Computed values

When In<sub>0.0625</sub>Ga<sub>0.9375</sub>As/AlAs, (001) orientation, at the in-plane lattice constant of GaAs is calculated with HSE06 + SOC, the electron barrier from the first layer into the second is 0.169 eV, the hole barrier from the first layer into the second is 0.611 eV, the calculated first layer's gap is 1.191 eV and the calculated second layer's gap is 1.971 eV.